Simulation summary

| Compound | Symmetry | System | Theory | Remark | Result |
|---|---|---|---|---|---|
| Al₃ScO₆ | R3̄, rhombohedral | - | rigid-ion Morse (force field) | - | shear modulus (Hill average) 111.2 GPa; Young's modulus (Hill average) 291.0 GPa; highest zone-centre vibration of the computed cell 904.7 cm⁻¹; energy relative to the R3 order 9.967 meV/atom; Poisson's ratio (Hill average) 0.308; longitudinal speed of sound in a polycrystal 10.03 km/s |
| Cd3S2Se | C2 | on the lattice of Hg3S2Se | HSE06@PBE | - | computed band gap 0.96 eV |
| Mo2CuNiAl8 | P4/mmm | - | SevenNet-l3i5 (machine-learned potential) | - | volume 17.5 Å³ per atom |
| VMo3Ge4Si4 | Imm2 | - | MACE-MPA-0 (machine-learned potential) | - | volume 14.2 Å³ per atom |
| NbAlN | P4/nmm | - | BLYP | doubtful: it includes the strain energy of another functional's geometry | formation energy -0.64 eV per atom |
| ordered Pd₂Ge₀.₅Si₀.₅ | Pmn2₁, orthorhombic | - | DFT (PBEsol) | - | density 10.10 g/cm³; mean distance to the nearest neighbour 2.418 Å; lattice constant a 3.673 Å; lattice constant b 6.377 Å; lattice constant c 7.391 Å; mean distance from the Pd site to its 13 nearest neighbours 2.835 Å |
| BiFePbBaO₆ | F4̄3m, cubic | spins alternating (111) planes | DFT (PBE) | doubtful: it includes the strain energy of another functional's geometry | energy relative to the ferromagnetic start -237.4 meV per Fe atom |
| SiSn | Pmma | -2.4% biaxial strain in the (001) plane | DFT (PBEsol) | - | volume 25.9 Å³ per atom |